First-principles data

scheelite-type ScVO4 (space group I41/a) / r²SCAN / magnetic moment per atom 0.00 μ_B/atom